r2SCAN gives monoclinic LiBe2F5 (P21, no. 4) an electronic dielectric constant of 1.79, a lowest zone-center optical phonon frequency of 46 1/cm, a highest optical phonon frequency for q → 0 including the nonanalytic term of 991 1/cm, a total width Δω of the hyperbolic spectral ranges of 290 1/cm and a wavenumber of the lowest infrared-active vibration of 350 1/cm. HSE06 predicts that rhombohedral ZnSi(BO3)2 (R-3, no. 148) has an electronic dielectric constant of 3.19, a lowest zone-center optical phonon frequency of 176 1/cm and a highest optical phonon frequency for q → 0 including the nonanalytic term of 1469 1/cm. r2SCAN gives KI2O5F (Pc) an electronic dielectric constant of 3.23. r2SCAN predicts that hexagonal LiGeBO4 (P63, no. 173) has an electronic dielectric constant of 2.34. r2SCAN predicts that PbBrCl (P4/nmm) has an electronic dielectric constant of 4.72. r2SCAN predicts that tetragonal BiOBr (P4/nmm) has an electronic dielectric constant of 5.93. r2SCAN gives monoclinic AlCl3 (aluminium chloride) (C2/m, no. 12) an electronic dielectric constant of 2.99. r2SCAN predicts that LiBe2(BO3)F2 (R32) has an electronic dielectric constant of 1.79.